Calculated properties

Q: What does r2SCAN+rVV10 give for the reaction [C4H9S]* + Al(iBu)3 → iBu* + [C4H9S]Al(iBu)2 (Al(iBu)3 = triisobutylaluminium) at a full inhibitor layer of butanethiol (bound by BuSH → C4H9S* + ½ H2; 5.9 per nm²), less one molecule per cell, on bare Mo(110) (1.54 nm² cell) (remark: not checked against measurements; a structure isn't fully relaxed; from a constrained structure, not a true saddle)?
A: The apparent activation energy relative to the separated reactants is 3.48 eV and the activation energy E_a referenced to the adsorbed state is 4.13 eV.

Q: What does transition-state theory on rev-vdW-DF2//r2SCAN+rVV10 give for the reaction MoF6 → MoF5* + F* on Ru(0001), with a full layer of H in fcc hollows (1.01 nm² cell, gas at 10 Pa) (remark: this method missed its lab check on sticking probabilities; another reaction may be faster; the saddle may be that of another motion)?
A: The log k_b (base 10, backward reaction, s⁻¹) at 250 °C is 12.4.

Q: What does transition-state theory on optB88-vdW//r2SCAN+rVV10 give for H2O adsorbed on a full inhibitor layer of diethyl sulfide (bound by Et2S → C4H9S* + ½ H2; 2.7 per nm²) on clean copper (111) surface (1.48 nm² slab cell, gas phase at 10 Pa) (remark: r2SCAN+rVV10 missed its lab check on layers' densities and losses)?
A: The log10 of the equilibrium site occupancy (fraction of sites) by the intact molecule at 250 °C, neglecting reactions is -7.5.

Q: What does transition-state theory on rev-vdW-DF2//r2SCAN+rVV10 give for an inhibitor layer of pinacolborane (bound by HBpin → HBpin*) on bare TiN(100) (1.78 nm² cell, 0.6 molecules per nm²) (remark: r2SCAN+rVV10 missed its lab check on layers' densities and losses; its electronic state is in doubt)?
A: The log10 of the molecular desorption rate constant in s⁻¹ at 150 °C is 2.3, the log10 of the molecular desorption rate constant in s⁻¹ at 250 °C is 5.4, the log10 of the molecular desorption rate constant in s⁻¹ at 350 °C is 7.4 and the log10 of the molecular desorption rate constant in s⁻¹ at 450 °C is 8.9.

Task: estimate the transition-state theory on rev-vdW-DF2//r2SCAN+rVV10 result for the reaction HfCp(OMe)3 → Hf(C5H5)(OMe)2* + OMe* (HfCp(OMe)3 = (cyclopentadienyl)trimethoxohafnium) on Ru(0001) surface covered by disordered RuO₂ with 3.8 OH/nm² (Ru native-oxide model) (1.57 nm² slab cell, gas phase at 10 Pa) (remark: this method missed its lab check on sticking probabilities; includes a change of the surface's moments; includes a rearrangement of the surface; its electronic state is in doubt; one patch of a glass that a learned potential made; the saddle may be that of another motion; with estimated vibrations).
Answer: log10(k/s⁻¹) from the adsorbed state at 250 °C -1.9

Task: estimate the r2SCAN+rVV10 result for bis(cyclopentadienyl)nickel adsorbed on methylated amorphous SiO₂ with 2.8 × 10¹⁴ Si-CH₃/cm² and 1.4 × 10¹⁴ OH/cm² (SiOCH model) (1.45 nm² surface unit cell) (remark: one patch of a glass that a learned potential made; the slab may have a lower form).
Answer: minimum interatomic distance between Ni of the adsorbed molecule and H of the substrate surface 2.75 angstrom and net molecular charge in the adsorbed state (Bader partitioning) 0.03 e

Q: What does ωB97M-V//r2SCAN+rVV10 give for tetrakis(tert-butoxo)hafnium adsorbed on bare a-Al₂O₃ (1.11 nm² surface unit cell) (remark: not checked against measurements; crowded by its periodic images; one patch of a glass that a learned potential made)?
A: The E_ads of the molecule (negative = bound) is -4.12 eV.

Task: estimate the transition-state theory on optB88-vdW//r2SCAN+rVV10 result for tricarbonyl(cycloheptatriene)molybdenum adsorbed on a full inhibitor layer of aniline (bound by aniline → C6H6N* + ½ H2; 2.7 per nm²) on clean tungsten (110) surface (1.48 nm² slab cell, gas phase at 10 Pa) (remark: not checked against measurements; with estimated vibrations).
Answer: log10 of the equilibrium site occupancy (fraction of sites) by the intact molecule at 250 °C, neglecting reactions -6.4

Q: What does transition-state theory on ωB97M-V//r2SCAN+rVV10 give for the reaction HfCl4 → HfCl3* + Cl* at a full inhibitor layer of FC6H4NH2 (bound by FC6H4NH2 + OH* → C6H5NF* + H2O; 3.3 per nm²), less one molecule per cell, on non-crystalline HfO₂ with 6.7 surface OH groups per square nanometer (1.19 nm² slab cell, gas phase at 10 Pa) (remark: not checked against measurements; one patch of a glass that a learned potential made; with estimated vibrations)?
A: The log10(k/s⁻¹) from the adsorbed state at 250 °C is -1.2.

Q: What does optB88-vdW//r2SCAN+rVV10 give for the reaction Hf(OiPr)4 → HfC12H28O4(H)* (in which the surface's Si-H bond parts, with what it took from the surface in brackets; Hf(OiPr)4 = tetraisopropoxohafnium) on Si(100)-(2×1), with one H on each dimer atom (2.36 nm² cell) (remark: r2SCAN+rVV10 missed its lab check on barriers)?
A: The activation energy E_a referenced to the adsorbed state is 0.91 eV and the apparent activation energy relative to the separated reactants is -0.12 eV.

Task: estimate the transition-state theory on optB88-vdW//r2SCAN+rVV10 result for the reaction Hf(NMe2)4 → Hf(NMe2)3* + NMe2* (Hf(NMe2)4 = tetrakis(dimethylamido)hafnium) at a full inhibitor layer of ethanol (bound by EtOH → C2H5O* + ½ H2; 7.8 per nm²), less one molecule per cell, on bare cubic-phase TaN(100) with a distortion (1.54 nm² slab cell, gas phase at 10 Pa) (remark: not checked against measurements; a structure isn't fully relaxed; from a constrained structure, not a true saddle; its electronic state is in doubt; the ideal slab's distortion is peculiar to this cell; the inhibitors move aside, over an unknown barrier; with estimated vibrations).
Answer: log10(k/s⁻¹) from the adsorbed state at 250 °C -30.2

Task: estimate the ωB97M-V//r2SCAN+rVV10 result for H2 adsorbed on hydroxylated monoclinic ZrO2(-111), with 4.5 bridging OH per nm², carrying the product of O-H* + MoO2(acac)2 → O-MoO2(acac)* + Hacac (1.33 nm² surface unit cell) (remark: not checked against measurements).
Answer: E_ads of the molecule (negative = bound) -0.20 eV

Task: estimate the r2SCAN+rVV10 result for tricarbonyl(trimethylenemethane)ruthenium adsorbed on bare W-terminated (0001) surface of WC (0.88 nm² surface unit cell) (remark: not checked against measurements; the adsorbed molecule has a nearly broken bond).
Answer: E_ads of the molecule (negative = bound) -6.31 eV

Task: estimate the transition-state theory on rev-vdW-DF2//r2SCAN+rVV10 result for H2 adsorbed on amorphous Ta₂O₅ surface with an OH density of 4.7 nm⁻² and chemisorbed O-Mo(PhEt)(PhEt·H)* formed when Mo(PhEt)2 reacts at O-H* with H transferred to one ethylbenzene ligand (1.27 nm² slab cell, gas phase at 10 Pa) (remark: not checked against measurements; includes a rearrangement of the surface; one patch of a glass that a learned potential made; the precursor's own reaction is doubtful; the slab has a lower form).
Answer: log10 of the equilibrium site occupancy (fraction of sites) by the intact molecule at 250 °C, neglecting reactions -5.7

Q: What does transition-state theory on HSE06-D3(BJ)//r2SCAN+rVV10 give for the reaction Ge-H* + MoO2Cl2 → Ge-Cl* + MoHO2Cl on Ge(100)-2×1:H, with a single H on every dimer atom (1.28 nm² slab cell, gas phase at 10 Pa) (remark: r2SCAN+rVV10 missed its lab check on sticking probabilities)?
A: The log10 of the net turnover frequency in s⁻¹ at 150 °C, neglecting competing reactions is -3.0, the log10 of the net turnover frequency in s⁻¹ at 250 °C, neglecting competing reactions is -2.5, the log10 of the net turnover frequency in s⁻¹ at 350 °C, neglecting competing reactions is -2.1 and the log10 of the net turnover frequency in s⁻¹ at 450 °C, neglecting competing reactions is -1.8.

Q: What does transition-state theory on HSE06-D3(BJ)//r2SCAN+rVV10 give for the reaction Ru(dmbd)(CO)3 → Ru(dmbd)(CO)2* + CO (Ru(dmbd)(CO)3 = tricarbonyl(2,3-dimethylbutadiene)ruthenium) on rutile SnO₂(110), hydroxylated (terminal OH: 4.7 nm⁻², bridging OH: 4.7 nm⁻²) (1.29 nm² slab cell, gas phase at 10 Pa) (remark: r2SCAN+rVV10 missed its lab check on sticking probabilities; sensitive to the slab's thickness)?
A: The Arrhenius E_a of the reaction from the adsorbed state at 250 °C is 1.60 eV, the log10(k/s⁻¹) from the adsorbed state at 250 °C is -2.3, the log k_b (base 10, backward reaction, s⁻¹) at 250 °C is 9.0 and the log10 of the reaction probability per surface collision at 250 °C is -14.2.

Q: What does transition-state theory on HSE06-D3(BJ)//r2SCAN+rVV10 give for the reaction C4H12NOSi* + H2O → C4H13NOSi + OH* at a full inhibitor layer of bis(dimethylamino)dimethylsilane (bound by SiMe2(NMe2)2 + H* → SiC4H12N* + C2H7N; 2.0 per nm²) on amorphous MoO3 with 4.1 OH per nm² (a model of molybdenum's native oxide) (1.46 nm² cell, gas at 10 Pa) (remark: r2SCAN+rVV10 missed its lab check on layers' densities and losses; from a constrained structure, not a true saddle; one patch of a glass that a learned potential made; with estimated vibrations)?
A: The log10 of the net turnover frequency in s⁻¹ at 150 °C, neglecting competing reactions is -10.0, the log10 of the net turnover frequency in s⁻¹ at 250 °C, neglecting competing reactions is -7.5, the log10 of the net turnover frequency in s⁻¹ at 350 °C, neglecting competing reactions is -5.8 and the log10 of the net turnover frequency in s⁻¹ at 450 °C, neglecting competing reactions is -4.5.